Simulation summary

Ta2Co in I4/mcm, Ge substituting for Co, 1 in 8
functional: PBEsol
near-Fermi-level density of states (DOS, window half-width ≈ 0.4 eV): 0.929 states/eV per atom

FeNi₂InC in P4/mmm, #123, neutral In-on-Fe antisite, supercell size: 30 atoms
functional: PBEsol
remark: not the ground state
near-Fermi-level density of states (DOS, window half-width ≈ 0.4 eV): 0.554 states/eV per atom
spin polarization near EF: -7.38 %
total magnetization of the cell: 5.563 Bohr magnetons
largest atomic spin magnetic moment: 1.128 Bohr magnetons

Ti₂IrAl₈ in P4/mmm, #123
functional: HSE06
near-Fermi-level density of states (DOS, window half-width ≈ 0.4 eV): 0.350 states/eV per atom

PdCu4Sb in F-43m, neutral Sb-on-Cu antisite, 24-atom cell
functional: HSE06
near-Fermi-level density of states (DOS, window half-width ≈ 0.4 eV): 0.198 states/eV per atom

ZrVB₄ in P6/mmm, #191, Y at the Zr position, sublattice concentration 1/4
functional: HISS
near-Fermi-level density of states (DOS, window half-width ≈ 0.4 eV): 0.201 states/eV per atom

ZrFe in Pm3̄m, #221, neutral Fe-on-Zr antisite, supercell size: 32 atoms
functional: r2SCAN
near-Fermi-level density of states (DOS, window half-width ≈ 0.4 eV): 0.951 states/eV per atom
spin polarization near EF: -39.56 %
total magnetization of the cell: 16.75 Bohr magnetons
largest atomic spin magnetic moment: 2.919 Bohr magnetons

TaWSSe₃ in P6̄m2, #187, neutral Se vacancy (site 2 of 3), supercell size: 36 atoms
functional: r2SCAN+SOC
near-Fermi-level density of states (DOS, window half-width ≈ 0.4 eV): 0.295 states/eV per atom

Cu4ZnSn in F-43m
functional: r2SCAN+rVV10
near-Fermi-level density of states (DOS, window half-width ≈ 0.4 eV): 0.242 states/eV per atom

MgScPt in Pnma, #62
functional: HISS
near-Fermi-level density of states (DOS, window half-width ≈ 0.4 eV): 0.434 states/eV per atom

Ba₂CuPoO₆ in Fm3̄m, #225, neutral Po vacancy, supercell size: 40 atoms
functional: MS-B86bl
near-Fermi-level density of states (DOS, window half-width ≈ 0.4 eV): 0.638 states/eV per atom

ordered Hf₀.₅Ti₀.₅CoCuAl in P4̄m2, #115, neutral Al vacancy (8-fold site), supercell size: 32 atoms
functional: HSEsol
near-Fermi-level density of states (DOS, window half-width ≈ 0.4 eV): 0.556 states/eV per atom

TaNb₃W₂C₃ in P3m1, #156, neutral Nb-on-Ta antisite, supercell size: 36 atoms
functional: HSE06
near-Fermi-level density of states (DOS, window half-width ≈ 0.4 eV): 0.305 states/eV per atom

Hf₃Zn₂In in P4/mmm, #123
functional: HSE06
near-Fermi-level density of states (DOS, window half-width ≈ 0.4 eV): 0.630 states/eV per atom

Zr₃Ag₃S₈ in R3̄m, #166, Li at the Ag position (6-fold site), sublattice concentration 1/6
functional: LDA
near-Fermi-level density of states (DOS, window half-width ≈ 0.4 eV): 0.225 states/eV per atom

Sr2CaPt7Al2 in R-3m
functional: r2SCAN
near-Fermi-level density of states (DOS, window half-width ≈ 0.4 eV): 0.378 states/eV per atom

Ti₃Ta₂NbRu₆ in I4/mmm, #139
functional: HSE06
near-Fermi-level density of states (DOS, window half-width ≈ 0.4 eV): 0.708 states/eV per atom

Ti₄VAl₂C₃ in R3m, #160, N at the C position (site 2 of 3), sublattice concentration 1/12
functional: PBEsol
near-Fermi-level density of states (DOS, window half-width ≈ 0.4 eV): 0.398 states/eV per atom

ZrPtZn₂ in F4̄3m, #216
functional: r2SCAN+SOC
near-Fermi-level density of states (DOS, window half-width ≈ 0.4 eV): 0.374 states/eV per atom

HfAuAl in P6̄m2, #187, neutral Al vacancy, supercell size: 36 atoms
functional: HSE06
remark: doubtful
near-Fermi-level density of states (DOS, window half-width ≈ 0.4 eV): 0.404 states/eV per atom

Hf₂TiPt₉ in P4/mmm, #123, neutral interstitial N atom, supercell size: 24 atoms
functional: LDA
near-Fermi-level density of states (DOS, window half-width ≈ 0.4 eV): 0.389 states/eV per atom

Sr₃LaPt₈ in Cm, #8, neutral Sr vacancy (next to 3 La, 12 Pt and 1 Sr), supercell size: 36 atoms
functional: r2SCAN
near-Fermi-level density of states (DOS, window half-width ≈ 0.4 eV): 0.552 states/eV per atom

Zr₅Si₂As in Fmmm, #69
functional: LDA
near-Fermi-level density of states (DOS, window half-width ≈ 0.4 eV): 0.838 states/eV per atom

MoCo₂Cu in I4/mmm, #139
functional: HSE03
near-Fermi-level density of states (DOS, window half-width ≈ 0.4 eV): 0.453 states/eV per atom
G_Hill: 105.8 GPa
Young's modulus E in the Hill approximation: 279.4 GPa
VRH Poisson's ratio: 0.320
longitudinal sound speed in the polycrystalline material: 6.327 km/s
shear sound speed (polycrystalline): 3.254 km/s

ZrFeNiSi₂ in I4̄m2, #119
functional: PBEsol+SOC
near-Fermi-level density of states (DOS, window half-width ≈ 0.4 eV): 0.632 states/eV per atom